Q: What does HSE give for Ge on the P site in trigonal Al2NP (P3m1) (1 of 9 replaced)?
A: The theoretical energy gap between occupied and unoccupied states is 0.000 eV.

Q: What does r²SCAN give for Ge on the As site (next to 1 Al, 1 As and 2 Ga) in monoclinic GaAlAs2 (P2/m) (1 of 16 replaced)?
A: The theoretical energy gap between occupied and unoccupied states is 0.000 eV.

Q: What does GGA-PBE give for a neutral In vacancy defect (site 4 of 4) in rhombohedral In4PAs3 (R3m) (32-atom supercell)?
A: The theoretical energy gap between occupied and unoccupied states is 0.000 eV.

Q: What does SCAN give for P on the As site in tetragonal NbAs (I41md) (1 of 18 replaced)?
A: The theoretical energy gap between occupied and unoccupied states is 0.064 eV.

Task: estimate the GGA-PBE result for a neutral Zr vacancy in ZrSiS (Cmme) (under +1.6% of biaxial strain in the (110) plane, 24-atom cell).
Answer: theoretical energy gap between occupied and unoccupied states 0.000 eV

Q: What does r²SCAN give for WZ InAs?
A: The theoretical energy gap between occupied and unoccupied states is 0.145 eV.

Task: estimate the GGA-PBE result for Co on the Zn site in trigonal CdZnO2 (P3m1) (1 of 9 replaced).
Answer: theoretical energy gap between occupied and unoccupied states 0.000 eV

Q: What does PBE+D3(BJ) give for trigonal In3GaTeSe3 (P3m1)?
A: The theoretical energy gap between occupied and unoccupied states is 0.058 eV.